DFT results

When YGe2NbO8 (space group I-4) is calculated with PBEsol (remark: doubtful), the conduction-band effective mass is 1.65 m0.
We ran r²SCAN on In2GaAl2P5 (space group R3m) (remark: doubtful) and found that its conduction-band effective mass is 0.17 m0.